hexagonal ordered CrCoSi0.5Ge0.5 in P-6m2, 3 + 3 superlattice; PET-OMat-S (machine-learned potential); E_f -0.22 eV atom⁻¹
monoclinic ZrNb2MoS8 in Cm; optPBE-vdW (remark: doubtful: it includes the strain energy of another functional's geometry); E_f -1.19 eV atom⁻¹
TaMoIr4Co2 in C2, 2 + 2 superlattice; PET-OMat-S (machine-learned potential); E_f -0.39 eV atom⁻¹
tetragonal Ta2WAl in P4/mmm; HSE (remark: doubtful: it includes the strain energy of another functional's geometry); E_f -0.18 eV atom⁻¹
monoclinic ordered ZnIn0.5Ga0.5PO in Pm, 1 + 1 superlattice; MACE-MPA-0 (machine-learned potential); E_f -0.83 eV atom⁻¹
trigonal ordered Mg0.5Zn1.5CoSn0.5Si0.5 in P3m1, 1 + 1 superlattice; GGA-PBEsol; E_f -0.13 eV atom⁻¹
ThSi2-type yttrium disilicide; mBEEF (remark: doubtful: it includes the strain energy of another functional's geometry); E_f -0.47 eV atom⁻¹
LaCoGe2Si in I4mm; PET-OMat-S (machine-learned potential); E_f -0.62 eV atom⁻¹
orthorhombic Sr2FeCuO4 in Amm2, 1 + 1 superlattice; SCAN+rVV10 (remark: doubtful: it includes the strain energy of another functional's geometry); E_f -2.16 eV atom⁻¹
tetragonal MoRh2Al3 in P4/mmm; SevenNet-l3i5 (machine-learned potential) (remark: doubtful: it relaxed to a cell whose proportions differ from the given one's by over 8%); E_f -0.77 eV atom⁻¹
trigonal PdPt2NiSiGe in P3m1, 4 + 4 superlattice; r²SCAN; E_f -0.48 eV atom⁻¹
tetragonal ordered Ti0.5Zr0.5TaGe in I4mm; r²SCAN; E_f -0.60 eV atom⁻¹